Simulation summary

reaction of [ReO2F3(H2O)] with HF in water to give [ReO2F3(HF)] and H2O by DLPNO-CCSD(T)/CBS//B3LYP-D4 plus ωB97M-V/SMD solvation with no outer waters (remark: not checked against measurements, and ωB97M-V/SMD's mean absolute error on binding constants is 8.1 log units) -> log10 of the equilibrium constant at 25 °C -8.5
pre-reactive complex for gas-phase ligand exchange between WOCl4 and AlH3 to form WH(O)Cl3 and AlH2Cl, multiplicity: singlet by ωB97X-D3(BJ) -> entropy at 298 K and 1 bar relative to the separated reactants -150.1 J/(mol K), W-Al distance (additional bond between the two reactants) 2.81 Å, W-Al Mayer bond order (additional bond between the two reactants) 0.24, O-Al distance (additional bond between the two reactants) 1.85 Å, O-Al Mayer bond order (additional bond between the two reactants) 0.64, total Hirshfeld charge on the first reactant's atoms -0.05 e
the reaction N2H4* → NH2NH* + H* on Rh(111) precovered with 7.9 NH per nm², 1.01 nm² cell by RPBE//rev-vdW-DF2 (remark: the layer rearranges into a higher form than its reference, and a lower one may exist) -> reverse activation barrier from the separately adsorbed products 0.24 eV, energy of the transition state relative to the gas-phase reactant 1.84 eV, energy of the transition state less that on the clean surface, both relative to the gas 1.56 eV
amorphous Si3N4 film surface with NH2 and NH site densities of 4.3 and 4.3 nm⁻², respectively, reaction HfI4 → HfI3* + I*, surface cell area 1.16 nm², p = 10 Pa by transition-state theory on optB88-vdW//r2SCAN+rVV10 (remark: r2SCAN+rVV10 missed its lab check on sticking probabilities; includes a surface proton's move; its edge-sharing tetrahedra may be unusually reactive; one patch of a glass that a learned potential made; the product can fall back, so it assumes a further step that takes 1 s; the saddle may be that of another motion; the slab has a lower form; with estimated vibrations) -> log10 of the net rate per site in s⁻¹, ignoring competing reactions (150 °C) -7.8, log10 of the net rate per site in s⁻¹, ignoring competing reactions (250 °C) -4.1, log10 of the net rate per site in s⁻¹, ignoring competing reactions (350 °C) -1.9, log10 of the net rate per site in s⁻¹, ignoring competing reactions (450 °C) -1.7
dissociation of an isolated NiOI molecule into NiO and I⁻ upon capture of a free electron by B2GP-PLYP-D3(BJ)//ωB97X-D3(BJ) (remark: not checked against measurements; spin-contaminated) -> thermochemical threshold energy at 0 K -0.34 eV
amorphous SiO2 surface with an OH density of 4.1 nm⁻², reaction O-H* + ZrCl4 → O-ZrCl3* + HCl, simulation cell cross-section 1.45 nm² by r2SCAN+rVV10 (remark: not checked against measurements; one patch of a glass that a learned potential made; the slab has a lower form) -> reaction energy (from the separated reactants to the adsorbed products) -1.01 eV, reaction energy (from the separated reactants to the separated products) -0.52 eV, desorption energy of the gaseous product 0.50 eV
indium monophosphide (InP), In interstitial, charge +2, spin 1/2, about Td symmetry, nucleus: P with 4 In at 2.54 to 2.57 Å, 6.46 Å from the atom with the most spin, mean of 12 alike by PBEsol on HSE06 geometries (remark: the isotropic part lacks core polarization; in a test radical the isotropic part was over 25% off the all-electron value) -> isotropic ³¹P hyperfine coupling a 15.5 MHz, axial ³¹P hyperfine coupling b (A∥ = a + 2b) 3.85 MHz
amorphous HfO2 with 6.7 OH per nm², HfCl4 adsorbed on a full inhibitor layer of 3-hexyne (bound by hexyne + H* → C6H11*; 2.5 per nm²), less one molecule per cell,, 1.19 nm² cell, gas at 10 Pa by transition-state theory on ωB97M-V//r2SCAN+rVV10 (remark: not checked against measurements; one patch of a glass that a learned potential made; with estimated vibrations) -> log10 of the equilibrium fractional coverage by the intact molecule, ignoring reactions (250 °C) 0.0
the transition state for diffusion of H into the stepped Mo(321) surface, the most weakly bound atom of an adsorbed layer of 10.8 H atoms/nm² (6 per cell), with the others left on the surface, between its most stable site on the surface and that up to 2.15 Å deep by rev-vdW-DF2 -> vibrational frequency of H in the fixed host (lower of two modes across the path) 1522 cm⁻¹, vibrational frequency of H in the fixed host (higher of two modes across the path) 1995 cm⁻¹
P on S's site in free-standing monolayer 1T-ZrS2 by rev-vdW-DF2 (remark: a carrier spreads over the cell; one charge is never the lowest in HSE06 (negative U); such values missed their lab check) -> transition level above valence band (+1/0) 0.47 eV, transition level below conduction band (+1/0) 0.67 eV, transition level relative to the vacuum level (+1/0) -6.13 eV, transition level above valence band (0/-1) 0.26 eV, transition level below conduction band (0/-1) 0.88 eV, transition level relative to the vacuum level (0/-1) -6.33 eV
a-In-Zn-O (cation ratio In:Zn = 1:5), In atom (with a share of the trapped electrons; neighbours O at 2.13, 2.14, 2.17 and 2.20 Å; nearest metal Zn at 2.68 Å; 2.29 Å from the defect) at an O vacancy (charge 0; the missing O was bonded to 1 In and 4 Zn; nearest metals Zn at 1.7 Å, Zn at 1.7 Å, In at 2.3 Å, Zn at 2.3 Å and Zn at 2.4 Å) by r2SCAN (remark: a learned potential made the glass; it may ionize in a larger cell) -> gain of s electrons in the atom's sphere (relative to the same atom without the defect) 0.07
pristine surface of amorphous InGaZnO4, surface Zn atom (bonded to 3 O, and to N of the adsorbate; 1.7 Å below the adsorbate-free surface's top heavy atom) beside intact adsorbed aniline, adsorbed at a surface density of 0.86 × 10¹⁴ per cm² by r2SCAN on r2SCAN+rVV10 geometries (remark: one small patch, and a learned potential made the glass) -> Bader charge of Zn (ground state) 1.27 e, Bader charge of Zn (with the core hole, counting its charge) 1.86 e
Cl-terminated Si(100)-(2×1), one Cl per surface dimer atom, GeH4 adsorbed, surface cell area 1.18 nm², p = 10 Pa by transition-state theory on HSE06-D3(BJ)//r2SCAN+rVV10 (remark: not checked against measurements) -> log10 of the equilibrium fractional coverage by the intact molecule, ignoring reactions (250 °C) -8.1
the gas-phase reaction Ag(NMe2) → Ag + NMe2 by r2SCAN-D4//PBE0-D3(BJ) (remark: not checked against measurements) -> bond dissociation enthalpy at 298 K 110.0 kJ/mol
non-crystalline In–Ga–Zn oxide with [In]:[Ga]:[Zn] = 2:1:2, O atom (bonded to 1 Ga and 2 Zn; to 1 Ga and 3 Zn without the defect; 2.83 Å from the defect) at an O vacancy holding two H (charge 0; as two H on metals; the missing O was bonded to 1 In, 1 Ga and 2 Zn; nearest metals Zn at 2.0 Å, Zn at 2.0 Å, Ga at 2.5 Å, In at 2.8 Å and Zn at 3.1 Å) by r2SCAN (remark: not checked against measurements; a learned potential made the glass; includes a lasting rearrangement of the glass; with the core hole its sign may differ) -> initial-state O 1s binding-energy shift (relative to its element's mean in the defect-free film) -0.67 eV, initial-state O 1s binding-energy shift (relative to the same atom without the defect) -0.23 eV
a-Ga-Zn-O (cation ratio Ga:Zn = 1:2), 24 Ga atoms, no defects, quench #1 by r2SCAN (remark: not checked against measurements; a learned potential made the glass) -> mean initial-state Ga 1s binding-energy shift (of the 21 bonded to 4 O, relative to the mean of all) 0.00 eV, mean initial-state Ga 1s binding-energy shift (of the 3 bonded to 5 O, relative to the mean of all) 0.01 eV
the gas-phase dissociation AsH2(SMe) → AsH2 + SMe by ωB97M-V//ωB97X-D3(BJ) (remark: not checked against measurements) -> bond dissociation energy at 0 K 2.43 eV
gas-phase dissociation Ta(NtBu)(NEtMe)⁺ (rearranged) → Ta(NtBu) + NEtMe⁺ (rearranged) by ωB97M-V//ωB97X-D3(BJ) (remark: not checked against measurements) -> dissociation energy at 0 K 2.98 eV
an adlayer of atomic Br on N-terminated ε-TaN(10-11), 1.12 nm² cell by r2SCAN+rVV10//rev-vdW-DF2 (remark: not checked against measurements; the surface itself rearranges) -> mean formation energy per adsorbate (8.9 per nm², against Br2(g)) -2.14 eV, mean formation energy per adsorbate (10.7 per nm², against Br2(g)) -1.73 eV
magnesium and zirconium co-doped AlN, hexagonal BN-like polymorph with planarity enforced, 4.17% and 4.17% of cation sites respectively, zero pressure, one Al44Mg2Zr2N48 SQS by HSE06 on r2SCAN+rVV10 geometries (remark: this method missed its lab check) -> computed band gap (counting any defect levels) 3.95 eV
α-ThSi2-type lanthanum disilicide, (100)-oriented single crystal, current in the (100) plane at 90° to [010], completely diffuse boundary scattering at the surfaces by r2SCAN + a Boltzmann size-effect model (remark: not checked against measurements; its bulk resistivity comes from a calculation that missed its lab check) -> thin-film resistivity at 295 K (5 nm thick) 42.1 μΩ cm, thin-film resistivity at 295 K (10 nm thick) 32.7 μΩ cm, thin-film resistivity at 295 K (20 nm thick) 28.1 μΩ cm
Al7BN8 (space group Cm, No. 8), Na interstitial, chemically ordered alloy by r2SCAN -> Bader charge of the Na atom (defect charge +1) 0.79 e, Bader charge of the Na atom (defect charge 0) 0.80 e
the gas-phase dissociative electron attachment e⁻ + BCl2(NH3) → BCl(NH3)⁻ (as loosely held pieces) + Cl by CCSD(T)//ωB97X-D3(BJ) (remark: not checked against measurements) -> thermochemical threshold energy at 0 K 4.27 eV
a-In-Ga-O (cation ratio In:Ga = 2:1), Ga atom (bonded to 5 O; to 4 O without the defect; 2.37 Å from the defect) at interstitial H (charge +1; as a hydroxyl; nearest metals Ga at 2.4 Å, In at 2.4 Å, Ga at 2.6 Å, Ga at 2.6 Å and In at 2.8 Å) by r2SCAN (remark: such values missed their lab check; a learned potential made the glass; includes a lasting rearrangement of the glass) -> quadrupole coupling C_Q of ⁷¹Ga -27.1 MHz, field-gradient asymmetry η 0.30
one Sr atom on defect-free freestanding single-layer 1H-TaS2 by RPBE on rev-vdW-DF2 geometries (remark: the same calculation in r2SCAN+rVV10 missed its lab check) -> binding energy (at its deepest site, against the free atom, positive if bound) 4.11 eV, energy relative to the free atom (at the transition state for passing through) 2.45 eV
gas-phase reaction SiMe(OMe)3 + H2O → Si(OH)(OMe)3 + CH4 by transition-state theory on r2SCAN-D4//PBE0-D3(BJ) (remark: not checked against measurements; the barrier from the reactants' complex may be much higher) -> log10 of the rate per molecule in s⁻¹ under 100 Pa of the co-reactant (200 °C) -15.5, log10 of the rate per molecule in s⁻¹ under 100 Pa of the co-reactant (300 °C) -12.6, log10 of the rate per molecule in s⁻¹ under 100 Pa of the co-reactant (400 °C) -10.5
loss of OH from WCl3(OH) to give WCl3 in the gas phase by B2GP-PLYP-D3(BJ)//ωB97X-D3(BJ) (remark: not checked against measurements) -> bond dissociation energy at 0 K 4.23 eV
amorphous MoO3, OH coverage 4.1 nm⁻² (native MoOx model), 3-hexyne adsorbed, simulation cell cross-section 1.46 nm² by optB88-vdW//r2SCAN+rVV10 (remark: not checked against measurements; one patch of a glass that a learned potential made) -> molecular adsorption energy (negative if bound) -0.71 eV
MoO(H2O)(NH2) adsorbed on Mo/N-terminated β-Mo2N(001) by rev-vdW-DF2 -> longest O-H bond length within the adsorbate 0.99 Å
β-gallium sesquioxide, Ga-site As, neutral defects on octahedrally coordinated Ga sites at 1×10²⁰ cm⁻³, orientation-averaged by r2SCAN + T-matrix and Boltzmann transport (remark: this method missed its lab check) -> lattice thermal conductivity at 300 K (free paths limited by boundaries to 20 nm) 5.54 W/(m K), lattice thermal conductivity at 300 K (free paths limited by boundaries to 100 nm) 8.89 W/(m K), lattice thermal conductivity at 300 K (free paths limited by boundaries to 1000 nm) 13.5 W/(m K)
Al2O3/In0.5Ga0.5As(001) stack (cation-terminated substrate), model's 3 O atoms bonded to two Al in the amorphous Al2O3 in a stack by PBEsol on HSE06 geometries (remark: atoms' shifts narrowly missed their lab check; one small model of the interface; the alloy is an ordered stand-in) -> mean initial-state O 1s binding-energy shift (relative to the mean line inside the amorphous Al2O3) -0.75 eV, lowest initial-state O 1s binding-energy shift (relative to the mean line inside the amorphous Al2O3) -0.81 eV, highest initial-state O 1s binding-energy shift (relative to the mean line inside the amorphous Al2O3) -0.68 eV
Al-doped Si (Fd-3m, 3.12 at.% substitutional Al, 1.5×10²¹ cm⁻³), non-SOC calculation, ordered array of neutral impurities, host at its undoped r2SCAN lattice constants by r2SCAN (remark: not checked against measurements) -> Fermi level below the valence band edge 0.353 eV, Fermi level below the conduction band edge 1.034 eV